Calculated properties

Calculations on Nb on Zr's site next to Sr on Zr's site in monoclinic ZrO2 (P21/c) (charge 0, spin 1/2, about C1 symmetry, nucleus: Zr with 7 O at 2.03 to 2.25 Å, 3.12 Å from the atom with the most spin) with PBEsol on HSE06 geometries (remark: this charge is never the stable one; the isotropic part lacks core polarization) yield a ⁹¹Zr anisotropic hyperfine coupling constant b (A∥ = a + 2b) of 0.15 MHz. Calculations on Cd/1H-MoSe2 monolayer with one upper-face Se monovacancy (one Cd atom, no substrate) (where it lands from above, in a periodic sheet of 80 atoms) with HSE06+rVV10 on r2SCAN+rVV10 geometries yield an E_HOMO vs. vacuum level on the side with the atom of -5.38 eV and an ε_LUMO relative to E_vac on the atom's side of -4.07 eV. With r2SCAN ΔSCF, we obtain for a hydroxyl's O at interstitial H (charge -1; with two electrons trapped on metals) in non-crystalline In-Zn oxide of metal composition In:Zn = 1:1 (remark: a learned potential made the glass; without the cell's charged background, about 0.2 eV higher per unit of positive charge; most sites may ionize in a larger cell; some sites aren't minima in HSE06; most sites include a lasting rearrangement of the glass; most sites are probably less stable than at charge +1) an avg. ΔBE(O 1s) (30 sites, vs. mean O BE of the defect-free film) of 1.06 eV, an O 1s core-level shift (CLS) from the mean O 1s BE of the defect-free film, minimum across 30 sites of 0.10 eV, an O 1s BE shift vs. the defect-free film's O mean (highest of 30 sites) of 1.78 eV, a mean O 1s core-level binding-energy shift over the 4 sites bonded to 2 In (relative to the O mean in the defect-free film) of 0.95 eV, a chemical shift of the O 1s binding energy with respect to its average in the defect-free film, averaged over the 8 O atoms bound to 2 In and 1 Zn of 1.08 eV and a mean O 1s core-level binding-energy shift over the 7 sites bonded to 3 In (relative to the O mean in the defect-free film) of 1.33 eV. Calculations on *HCOOH → *HCOO + *H on Mo(321) predosed with bromine to 6.3 atoms nm⁻² (1.11 nm² cell) with RPBE//rev-vdW-DF2 (remark: the reactant is unbound in this method, so this means little) yield an intrinsic activation energy of the surface step, from the adsorbed reactant of 0.03 eV. Calculations on the V_O–Ba_Hf pair in monoclinic HfO2 (No. 14) (in its lowest form at each charge) with HSE06 (remark: not checked against measurements) yield a relaxation volume ΔV_rel of the 0 charge state of 9.3 Å3, a formation energy sensitivity to equibiaxial tensile strain in the (001) plane for the defect with charge 0, ∂E_form/∂ε of -212 meV/% and a strain derivative of the defect formation energy under uniaxial tension along [100], charge state 0 of -13 meV/%. Calculations on N(CH3)2* → CH3NCH2* + H* over the clean Al-terminated D023-ZrAl3(110) surface with optB88-vdW//rev-vdW-DF2 (remark: the same calculation in rev-vdW-DF2 missed its lab check) yield an intrinsic activation energy of the surface step, from the adsorbed reactant of 1.49 eV. Calculations on the reaction Al(iPr-amd)Cl2* → Al(iPr-amd)Cl* + Cl* on Al/Cu-terminated η2-CuAl(001) (axes b < c < a) (iPr-amd: N,N'-diisopropylacetamidinate) with harmonic transition-state theory on RPBE//rev-vdW-DF2 (remark: the reactant is unbound in this method, so this means little) yield a log10 k_f(200 °C) in s⁻¹ of 12.6, a log10 k_f(300 °C) in s⁻¹ of 12.6 and a log10 k_f(400 °C) in s⁻¹ of 12.6. With HSE06-D3(BJ)//r2SCAN+rVV10, we obtain for the reaction H* + H* → H2(g) (recombinative desorption) at two top atoms that face each other across a trough (Ga-H and N-H) on otherwise clean GaN(10-10) (1.32 nm² cell) (remark: r2SCAN+rVV10 missed its lab check on barriers) an activation energy E_a of 1.46 eV, a reverse barrier from the adsorbed products of 0.13 eV and a maximum uphill energy along the full pathway through desorption, from any state to any later one of 1.52 eV. Calculations on a C atom (in C6H18N3Sn; bonded to 3 H and N; one of 6 alike) of reacted Sn(NMe2)4 (split into C6H18N3Sn (on Al) and C2H6N (on Al)) on clean Al(111) surface (coverage 0.91 per nm²) with r2SCAN on r2SCAN+rVV10 geometries (remark: other products may be lower) yield a ground-state Bader charge of C of 0.30 e, an atoms-in-molecules (AIM) charge on C with the core vacancy present and its charge counted of -0.80 e, an adsorbate Bader electron gain in the core-hole state (overstates charge transfer) of 0.58 and a range of initial-state C 1s core-level shifts among like atoms (max − min) of 0.29 eV. With RPBE, we obtain for an individual Sb atom on the (111) surface of Ir (unreacted with the surface) (remark: the same calculation in r2SCAN+rVV10 missed its lab check) an E_b = E_slab + E_atom − E_slab+atom of 3.98 eV. With r2SCAN ΔSCF on r2SCAN+rVV10 geometries, we obtain for a surface Al atom (bonded to 3 O, and to Br of the adsorbate; 0.4 Å above the adsorbate-free surface's top heavy atom; one of 3 alike) beside intact adsorbed TiBr4 on clean α-Al2O3(0001) surface (coverage 0.73 per nm²) (remark: its lab check passed, but had no case like this; partly dissociated, with a bond stretched by over 18%) an Al 2p3/2 chemical shift referenced to the substrate's own Al 2p3/2 line of 0.25 eV, an Al 2p3/2 initial-state shift vs. the substrate line of 0.19 eV and an Al 2p3/2 core-level shift from the substrate line (final-state part only) of 0.06 eV. Calculations on O interstitial near the amorphous Al2O3/amorphous SiO2 interface (5.6 Å into the amorphous SiO2 from interface 1, bonded to 1 O + 1 Si at charge +1, bonded to 2 Si at charge -2) with r2SCAN (remark: one site in one model; a metastable level in HSE06; not converged with the cell's size; the same calculation in HSE06 missed its lab check) yield a (0/-1) charge transition level above the VBM of amorphous Al2O3 of 2.75 eV and a (-1/-2) charge transition level above the VBM of amorphous Al2O3 of 2.12 eV. With r2SCAN+rVV10, we obtain for the reaction Si-N + H2 → Si-H + H-N of one molecule with one Si-N bond in a-SiCN:H with 21 at.% H (modeled as Si46N32C26H28) (at one 1.94 Å bond picked for a low transition state, with the attacked Si bonded to 2 N and 2 C, and the leaving N to 3 Si at angles of 103° and 144° to the bond, before the molecule comes) (remark: the glass is a bond-switching model) a q_Bader(attacked Si) of 2.79 e and an atoms-in-molecules (AIM) net charge of the leaving nitrogen of -2.25 e. Calculations on a Ga atom (bonded to 4 O; 3.65 Å from the defect) at an O vacancy (charge 0; the missing O was bonded to 2 Ga and 1 Zn; nearest metals Ga at 1.4 Å, Ga at 1.6 Å, Zn at 2.4 Å, Ga at 3.1 Å and Ga at 3.3 Å) in non-crystalline Ga-Zn oxide of metal composition Ga:Zn = 2:1 with r2SCAN (remark: not checked against measurements; a learned potential made the glass; with the core hole its sign may differ) yield an initial-state chemical shift of the Ga 1s binding energy from its mean in the defect-free film of -0.43 eV and an initial-state Ga 1s core-level binding energy shift relative to the same atom in the defect-free structure of -0.21 eV. Calculations on an O atom (bonded to 2 Si at 1.64 to 1.65 Å with an angle of 144°; 2.0 Å from the defect's centre; 0.1 Å into the Si from the Si/SiO2 interface at the channel's upper face) at a Si dangling bond (backed by two Si and one O) with added F (charge 0; 0.1 Å into the amorphous SiO2 from the Si/SiO2 interface at the channel's upper face) in a stack of La-doped HfO2/SiO2 on Si(001) with r2SCAN ΔSCF on HSE06 geometries (remark: atoms' shifts narrowly missed their lab check; one small model of the interface; includes this model's interface dipole) yield an O 1s core-level shift relative to the mean binding energy inside the defect-free amorphous SiO2 on the channel's upper face of -0.95 eV. With LDA, we obtain for rock-salt MgO with 2 Y for Mg and 1 Mg vacancy in 16 formula units (lowest arrangement found, stress-free, space group C2) (remark: not checked against measurements) a calculated energy band gap of 4.61 eV.